TPSS gives the (010) IrPTe surface (space group Pmn2₁) (19.6 Å film) (remark: doubtful: it includes the strain energy of another functional's geometry) a γ_surf of 1.2 J/m^2.
r2SCAN predicts that the (100) dittmarite-type KH₂MnPO₅ surface (8.5 Å film) (remark: not the ground state) has a γ_surf of 0.6 J/m^2.
r2SCAN predicts that the (100) CaAu₂In₂ surface (space group I4/mmm) (8.6 Å film) has a γ_surf of 0.7 J/m^2.
PET-OMAD-S (machine-learned potential) gives the (112̄0) CdGaSbSe surface (space group R3m) (15.1 Å film) a γ_surf of 0.4 J/m^2.
HISS+SOC predicts that the (100) Cu₂InSn surface (space group Pmmn) (6.1 Å film) (remark: doubtful: it includes the strain energy of another functional's geometry) has a γ_surf of 0.9 J/m^2.
r2SCAN+SOC gives the (010) SnBiSe₃ surface (space group P2₁/m) (8.1 Å film) (remark: doubtful: it includes the strain energy of another functional's geometry) a γ_surf of 0.2 J/m^2.
optB88-vdW predicts that the (110) rutile plumbic oxide surface (10.6 Å film) has a γ_surf of 0.8 J/m^2.
LDA gives the (110) Ba₂Ca₃Ag₂ surface (space group C2/m) (12.6 Å film) (remark: doubtful: it includes the strain energy of another functional's geometry) a γ_surf of 0.6 J/m^2.
PBEsol gives the (112̄0) TiMnSb surface (space group P6₃/mmc) (4.5 Å film) (remark: doubtful) a γ_surf of 1.0 J/m^2.
optB88-vdW predicts that the (101̄0) Sc₃Sb₂S surface (space group P3̄m1) (13.6 Å film) (remark: doubtful: it includes the strain energy of another functional's geometry) has a γ_surf of 1.3 J/m^2.
PBEsol gives the (110) TaW₅ surface (space group C2/m) (6.0 Å film) a γ_surf of 4.1 J/m^2.
HSE06 predicts that the (100) surface of Ta2Ni3 (space group P4/nmm) (4.7 Å film) (remark: doubtful: it includes the strain energy of another functional's geometry) has a γ_surf of 3.2 J/m^2.